DFT results

ordered Zr0.5Ti0.5O2 (Pc), -2.4% equibiaxial strain in (010)
functional: DFT (PBEsol)
conduction-band effective mass: 1.97 m0

rutile HfO2
functional: DFT-LDA
conduction-band effective mass: 0.72 m0

Hf1 O9 Sr3 Zr2 (P-3m1)
functional: revTPSS
conduction-band effective mass: 0.50 m0

Al2 La1 O6 Y1 (I-42m), [100] axis strained by +1.6%, remaining dimensions unchanged
functional: DFT (PBEsol)
conduction-band effective mass: 0.65 m0

Ge1 In2 O7 Si1 (Cm)
functional: DFT (PBE)
conduction-band effective mass: 0.29 m0

B1 Ga3 N8 Sc4 (Pm)
functional: DFT (PBE)
conduction-band effective mass: 0.34 m0

Al1 B1 N2 (P-4m2), -1% equibiaxial strain in (100)
functional: r2SCAN meta-GGA
conduction-band effective mass: 0.41 m0

ScInGa2O6 (R3)
functional: DFT (PBEsol)
conduction-band effective mass: 0.30 m0

ordered MoS1.5Se0.5, nanosheet, strained +0.5% along both in-plane axes
functional: DFT (PBE)
conduction-band effective mass: 0.48 m0

ordered In0.5Ga1.5O3 (Cm)
functional: DFT-LDA
conduction-band effective mass: 0.22 m0

zinc blende ZnS, -0.8% [001] uniaxial strain
functional: SCAN
conduction-band effective mass: 0.19 m0
measured: unstrained ZnS (cubic, F-43m): electron mass 0.34 m_e

WMo3Se4Te4 (Imm2)
functional: rVV10
conduction-band effective mass: 0.56 m0

ordered Hf0.25Zr0.5Ti0.25O2 (Pm), +1.2% [100] uniaxial strain
functional: DFT (PBEsol)
conduction-band effective mass: 1.15 m0

ordered W0.25Mo0.75S2 (Imm2), -0.75% [100] uniaxial strain
functional: PBE+D3(BJ)
remark: doubtful
conduction-band effective mass: 0.57 m0

ordered Mg0.4Cd0.2Hg0.4Te (I-4m2), +1.5% equibiaxial strain in (110)
functional: DFT (PBE)
conduction-band effective mass: 0.07 m0

chalcopyrite CdSiAs2 (I-42d)
functional: r2SCAN meta-GGA
conduction-band effective mass: 0.08 m0

ordered AlAs0.25Sb0.75 (Amm2)
functional: PBE+D3(BJ)
conduction-band effective mass: 0.12 m0

SiO2 (P6422), -1.6% biaxial strain in the (0001) plane
functional: r2SCAN+rVV10
conduction-band effective mass: 0.52 m0
measured: SiO2 (amorphous): electron mass 0.5 m_e (film, tunnelling effective mass, thermally grown thin oxide, Fowler-Nordheim tunnelling)

Ga1 In1 O3 (R-3), [1-100], [11-20] shear strain component = +2.25%
functional: DFT (PBE)
conduction-band effective mass: 0.17 m0

ordered Mg0.25Cd0.25Zn0.5O (Amm2)
functional: r2SCAN+D3(BJ)
conduction-band effective mass: 0.23 m0

ordered Mg0.4Cd0.2Zn0.4O (R3m), -1.5% [0001] uniaxial strain
functional: DFT (PBEsol)
conduction-band effective mass: 0.19 m0

ordered W0.5Mo0.5S0.25Se1.75 (P3m1), -2.4% equibiaxial strain in (0001)
functional: PBE+D3(BJ)
conduction-band effective mass: 0.52 m0

InSe, sheet, +1% biaxial strain in its plane
functional: GLLB-SC
conduction-band effective mass: 0.20 m0

Sr2PbTiO6 (P4mm)
functional: DFT (PBE)
conduction-band effective mass: 0.34 m0

ordered MoS0.5Se1.5 (P-3m1)
functional: PBE+D3(BJ)
conduction-band effective mass: 0.59 m0

InB7N8 (Cmm2)
functional: GFN1-xTB (tight binding)
remark: doubtful: it relaxed to a cell whose proportions differ from the given one's by over 8%
conduction-band effective mass: 1.27 m0

ferroelectric LiNbO3, -0.5% [1-100] uniaxial strain
functional: DFT (PBE)
remark: doubtful
conduction-band effective mass: 1.14 m0

Ga5Al2PAs6 (R3m)
functional: SCAN
conduction-band effective mass: 0.07 m0

Si2ZrO6 (Immm)
functional: r2SCAN meta-GGA
remark: doubtful
conduction-band effective mass: 0.58 m0

Y2AlGaO6 (R3)
functional: BLYP
conduction-band effective mass: 0.45 m0

SnCl4 (P2/c)
functional: PBE+D3(BJ)
conduction-band effective mass: 0.76 m0

Hf1 O6 Si2 (C222)
functional: DFT (PBE)
conduction-band effective mass: 2.20 m0